Calculated properties

Task: estimate the PET-OMAD-S (machine-learned potential) result for InGaPAs in P3m1, #156 (+2.25% uniaxial strain along [0001], other dimensions held).
Answer: E_strain 5.156 meV/atom and uniaxial stress (+ tensile, − compressive) 2.974 GPa

Q: What does Stillinger-Weber (force field) give for Cd7ZnS8 in P3m1, #156 (+1.6% biaxial strain in the (11-20) plane, other dimensions held)?
A: The E_strain is 5.977 meV/atom and the half-trace of the in-plane stress tensor (compression negative) is 2.398 GPa.